DFT results

- ScGaInN3 [Pc, No. 7], superlattice with a 2 + 2 repeat: DFT (PBEsol) electron effective mass m* 0.21 mₑ
- WMoSe2S2 [P-6m2, No. 187], superlattice with a 2 + 2 repeat: rVV10 electron effective mass m* 0.46 mₑ
- Al2LaSbO6 [P4/mmm, No. 123], superlattice with a 2 + 2 repeat: DFT (r2SCAN) electron effective mass m* 0.54 mₑ
- In3AlP4 [Amm2, No. 38]: DFT (PBE) electron effective mass m* 0.08 mₑ
- MoWSSe3 [P3m1, No. 156], superlattice with a 1 + 1 repeat: DFT-LDA electron effective mass m* 0.50 mₑ
- Pb2HfTiN4 [Pmc21, No. 26], superlattice with a 2 + 2 repeat: DFT (r2SCAN) electron effective mass m* 0.51 mₑ
- ZnCdSeTe [Pmm2, No. 25], superlattice with a 3 + 3 repeat: DFT (PBEsol) electron effective mass m* 0.06 mₑ
- CdMgZn2Se2S2 [P-42m, No. 111], superlattice with a 2 + 2 repeat: DFT (PBE) electron effective mass m* 0.14 mₑ
- CsRbBr2 [P4/mmm, No. 123], superlattice with a 1 + 1 repeat: DFT (PBEsol) electron effective mass m* 0.30 mₑ
- ideal beta-cristobalite GeO2 [Fd-3m]: DFT (PBEsol) electron effective mass m* 0.33 mₑ
- Ag2TaNbO6 [R-3], 1 + 1 superlattice: DFT (PBEsol) electron effective mass m* 0.45 mₑ
- AlN [F-43m]: DFT (r2SCAN) electron effective mass m* 0.37 mₑ
- Cs2V2I3Br3 [P-6m2, No. 187], superlattice with a 1 + 1 repeat: DFT (r2SCAN) (remark: doubtful) electron effective mass m* 2.05 mₑ
- Ga3SbPAs [Pmm2], 1 + 1 superlattice: PBEsol+D3(BJ) electron effective mass m* 0.04 mₑ
- SbAsS2I2 [Pmc21], 4 + 4 superlattice: PBE+D3(BJ) electron effective mass m* 0.31 mₑ
- PbMgSe2 [P63mc, No. 186]: RPBE electron effective mass m* 0.84 mₑ
- FeSeS [Pmn21, No. 31]: mBJ electron effective mass m* 0.81 mₑ
- SnGe3S2Te2 [Pm]: r²SCAN+rVV10 (remark: doubtful) electron effective mass m* 0.22 mₑ
- Sr2ZrTiO6 [P4/mmm, No. 123], superlattice with a 1 + 1 repeat: DFT (PBE) (remark: doubtful) electron effective mass m* 0.70 mₑ
- MgCdPbZnTe4 [Cm, No. 8], superlattice with a 1 + 1 repeat: DFT (PBE) (remark: doubtful) electron effective mass m* 0.38 mₑ
- CsRbCu2S4 [Amm2, No. 38], superlattice with a 3 + 3 repeat: DFT (PBEsol) electron effective mass m* 1.31 mₑ
- CsLaHf2O6 [Amm2, No. 38]: DFT (r2SCAN) electron effective mass m* 0.65 mₑ
- Ba6PNBi2 [P-6m2], 2 + 2 superlattice: PBE+D4 electron effective mass m* 0.31 mₑ
- cubic LaAlO3 [Pm-3m]: DFT (PBE) electron effective mass m* 0.53 mₑ
- Ag2YInTe4 [P2221, No. 17], superlattice with a 2 + 2 repeat: DFT (PBE) electron effective mass m* 0.17 mₑ
- TaN [I41md]: DFT (PBEsol) electron effective mass m* 0.44 mₑ
- CsSnCl2Br [P4/mmm]: MS2 electron effective mass m* 0.12 mₑ
- GaScAs2 [R3m, No. 160]: DFT-LDA electron effective mass m* 0.07 mₑ
- RbKNb2O6 [P4mm, No. 99], superlattice with a 1 + 1 repeat: SCAN (remark: doubtful) electron effective mass m* 0.52 mₑ
- Cd2ZnSeSTe [Pmm2], 1 + 1 superlattice: DFT (PBEsol) electron effective mass m* 0.06 mₑ
- HgPbMg2Se4 [P3m1, No. 156], superlattice with a 3 + 3 repeat: MS2 (remark: doubtful: the gap is so narrow that the bands may be inverted) electron effective mass m* 0.16 mₑ
- NaAgSe [P4/nmm, No. 129], superlattice with a 1 + 1 repeat: DFT (r2SCAN) electron effective mass m* 0.14 mₑ